Task: estimate the MACE-MPA-0+D3(BJ) (machine-learned potential) result for CsCaBr2Cl [Cmmm] (remark: doubtful).
Answer: enthalpy of mixing ΔH_mix from the P4/mbm end members CsCaCl3 and CsCaBr3 1.059 meV per atom